Simulation summary

Compound, Symmetry, Method, Theoretical bandgap energy [eV]
TlGaTeSe, "Ima2, #46", HSE06@PBE, 0.6